Computed values

* V_S + H near the interface of amorphous Al2O3 on single-layer MoS2, 1L-MoS2 side of interface 1, defect-interface separation 1.5 Å: HSE06+D3(BJ) (remark: one site in one model; this method missed its lab check) isotropic 95Mo hyperfine parameter at the most spin-polarized atom in charge state 0 49.8 MHz